Formula, Space group, Theory, Result
AlGaZnS4, "I-4, No. 82", hybrid DFT (HSE06), calculated minimum direct band gap 4.08 eV
Ga2InN3, "Cmc21, No. 36", DFT (r2SCAN), static εr 11.1